Simulation summary

At the LDA level, the silver tin antimonide Ag12Sn3Sb (Pmm2) shows a DOS within ~0.4 eV of EF of 0.249 states/eV per atom.
At the PBEsol level, cubic scandium dodecaboride (-2.25% biaxial strain in the (110) plane, other dimensions held) shows a DOS within ~0.4 eV of EF of 0.077 states/eV per atom, a total energy per atom referenced to zero strain of 16.58 meV atom⁻¹ and a direction-averaged in-plane stress σip (positive for tension) of -14.55 GPa.